| Formula | Space group | System | Method | Remark | Result |
|---|---|---|---|---|---|
| LuTlSe2 | R-3m | - | PET-OMat-S (machine-learned potential) | - | V/N 28.5 Å3/atom |
| RbPb2PBr2 | P-6m2 | -2% (0001) biaxial strain | HSE06@PBE | - | calculated direct band gap 0.734 eV |
| vanadium tin platinum selenide (VSnPtSe6) | P3m1 | +1% (0001) biaxial strain | PBEsol | - | net magnetization 0.14 μB per atom |
| strontium calcium tantalum oxide (SrCaTa2O6) | Amm2 | - | SevenNet-0 (machine-learned potential) | without LO-TO splitting | highest optical phonon frequency at Γ 448 cm-1 |